hexagonal pentamolybdenum trisilicide
functional: DFT-r2SCAN
imaginary part of the interband dielectric function at 3 eV: 23
imaginary part of the interband dielectric function at 5 eV: 12

Sr4BiTe3 [Pm-3m]
functional: r²SCAN+rVV10
imaginary part of the interband dielectric function at 0.5 eV: 18
imaginary part of the interband dielectric function at 0.75 eV: 1.8
imaginary part of the interband dielectric function at 1 eV: 1.5
imaginary part of the interband dielectric function at 1.25 eV: 0.56
imaginary part of the interband dielectric function at 1.5 eV: 1.7
imaginary part of the interband dielectric function at 2 eV: 0.43